Task: estimate the r²SCAN result for Ir6BeGa4Al(40-1) surface in C2/m.
Answer: surface energy σ 1.8 J m⁻²

Task: estimate the r²SCAN result for Mo2Tc2C3(10-12) surface in P-6m2.
Answer: surface energy σ 3.5 J m⁻²

Task: estimate the r2SCAN+U result for Mg3CdV4F16(110) surface in Cmm2.
Answer: surface energy σ 0.8 J m⁻²

Task: estimate the GGA-PBEsol result for Nb2MoCN2(001) surface in Amm2.
Answer: surface energy σ 2.6 J m⁻²

Q: What does r²SCAN give for ScCuSn(331) surface in F-43m?
A: The surface energy σ is 1.6 J m⁻².

Q: What does r²SCAN give for ZnGa2SnN4(001) surface in Pmn21 (remark: may be polar)?
A: The surface energy σ is 1.9 J m⁻².

Task: estimate the r²SCAN result for the (010) surface of FeNi4N in Cmmm.
Answer: surface energy σ 0.5 J m⁻²

Task: estimate the r²SCAN result for Sc5Pd4Pt5ZnSn4(10-17) surface in P3m1.
Answer: surface energy σ 1.3 J m⁻²

Task: estimate the r²SCAN result for FeIrGaGe(110) surface in F-43m.
Answer: surface energy σ 1.0 J m⁻²

Q: What does r²SCAN give for AgPt2Se4(10-1) surface in P2/m (remark: may be polar)?
A: The surface energy σ is 0.7 J m⁻².

Q: What does r²SCAN give for LaNiGe2(131) surface in Cmcm (no spin)?
A: The surface energy σ is 1.1 J m⁻².

Task: estimate the r²SCAN result for Nd8O9Se3(401) surface in P21/m.
Answer: surface energy σ 0.7 J m⁻²

Q: What does r2SCAN+U give for Ba3Fe2Ta6O21(20-1) surface in C2/c?
A: The surface energy σ is 1.0 J m⁻².

Q: What does r²SCAN give for Ru4ZnGeSi3(010) surface in Cmcm?
A: The surface energy σ is 0.7 J m⁻².

Task: estimate the r2SCAN+rVV10 result for NaSn2O3(OH)3(001) surface in Cm.
Answer: surface energy σ 0.7 J m⁻²

Task: estimate the r²SCAN result for the (101) surface of tetragonal Mo2B in I4/mcm.
Answer: surface energy σ 3.2 J m⁻²